First-principles data

V₄Rh₄Ga₂BiSb in #82 was studied in DFT-PBEsol, where its GH equals 48.86 GPa, its Young's modulus (Voigt–Reuss–Hill average) equals 133.2 GPa, its stiffness matrix element C11 equals 221.0 GPa, its stiffness matrix element C12 equals 135.5 GPa and its stiffness matrix element C13 equals 133.4 GPa. Ba₂Mg₂P₂O in #194 was studied in PET-OMat-S (machine-learned potential), where its GH equals 28.43 GPa, its Young's modulus (Voigt–Reuss–Hill average) equals 72.35 GPa, its stiffness matrix element C11 equals 90.61 GPa, its stiffness matrix element C12 equals 52.09 GPa, its stiffness matrix element C13 equals 27.38 GPa and its stiffness matrix element C33 equals 86.00 GPa.